clean p(2×2)-reconstructed Si0.5Ge0.5(100) surface with asymmetric dimers, I atom (bonded to Si of the surface) of reacted SiH2I2 (split into H2ISi (on Ge and Si) and I (on Si)), adsorption density 0.82 nm⁻²; PBEsol ΔSCF on r²SCAN+rVV10 geometries (remark: not checked against measurements; one random arrangement of the alloy; other products may be lower); ΔBE(I 3d5/2) vs. I bonded to Si in SiH2I2(g): -2.16 eV
amorphous SiO2 with a surface OH density of 4.1 nm⁻², I atom (in HfI2; bonded to Hf; one of 2 alike) of the adsorbed product of the step O-H* + O-HfI3* → (O)2HfI2* + HI (earlier: HfI4 binds at O-H and loses I as HI), adsorption density 0.69 nm⁻²; r²SCAN ΔSCF on r²SCAN+rVV10 geometries (remark: not checked against measurements; one small patch, and a learned potential made the glass; the surface is metastable, as it has a lower form; the product may have lower forms); ΔBE(I 3d5/2) vs. I bonded to Hf in HfI4(g): -0.47 eV; initial-state contribution to the I 3d5/2 core-level shift relative to I bonded to Hf in gas-phase HfI4: -0.16 eV; screening contribution to the I 3d5/2 binding energy shift with respect to I bound to Hf in gaseous HfI4: -0.31 eV